monoclinic Fe4F13 (C2/m) by r²SCAN+U => calculated E_gap 1.31 eV